## Al1 Ca2 Cu3 Si4 (P-4m2)
r²SCAN results
unscreened Drude plasma energy: 4.84 eV
minimum Drude plasma frequency over polarization directions: 2.09 eV
lowest volume plasmon energy E_p: 15.47 eV
opaque-surface solar absorptance α_sol: 47 %
daylight transmission at 10 nm thickness: 27 %
spectral width of the indefinite-permittivity range: 0.05 eV

## TiV3Al2C2 (P3m1)
r²SCAN results
unscreened Drude plasma energy: 3.25 eV
minimum Drude plasma frequency over polarization directions: 1.80 eV
lowest volume plasmon energy E_p: 18.36 eV
opaque-surface solar absorptance α_sol: 48 %
daylight transmission at 10 nm thickness: 26 %
spectral width of the indefinite-permittivity range: 0.00 eV